Simulation summary

| crystal | space group | case | functional | remark | result |
|---|---|---|---|---|---|
| MnAl₂Ga | P6₃/mmc | spins up-down-up-down | LDA | doubtful | mean atomic volume 14.0 Å³/atom |
| ZrICl | P-1 | - | SOGGA11-X | doubtful: it includes the strain energy of another functional's geometry | energy relative to the C2/m ordering 23.57 meV per atom |